1. Ca3TeSe2 (space group Immm), (130) surface: r²SCAN+rVV10 surface energy 0.51 J m⁻²
2. orthorhombic Ba$_4$CrTiS$_8$ (space group Pmc2$_1$, no. 26): DFT-HSE06 calculated bandgap 1.90 eV
3. trigonal BeZrN$_2$ (space group P3m1, no. 156): DFT-HSE06 calculated min. direct gap 3.61 eV, calculated E$_g$^SOC 2.95 eV
4. Cu5AuGe5BO18 (space group P1): r²SCAN+U maximum magnetic moment on an individual atom 0.69 μ_B, volume magnetization μ$_{0M}$ 0.00 T, magnetic energy difference ΔE = E$_{other}$ − E$_{FM}$ (lowest-energy other order) -18 meV per magnetic atom
5. monoclinic Zn$_2$Be$_4$SeS$_5$ (space group Cm, no. 8): r²SCAN+rVV10 G-modulus 53 GPa, elastic modulus (E) 133 GPa
6. monoclinic LaLu(BO$_3$)$_2$ (space group P2$_1$/m, no. 11): r²SCAN+U ΔSCF, scaled to measurement (remark: in a strongly distorted host) est. first 4f-to-5d transition energy of Ce(III) in absorption 3.92 eV
7. tetragonal NaTlTe$_2$ (space group I-42d, no. 122): r²SCAN+rVV10 magnetic moment per atom 0.00 μB per atom
8. NiPd3Si4 (space group Pm), (111) surface, no spin: DFT-r2SCAN surface energy 1.38 J m⁻²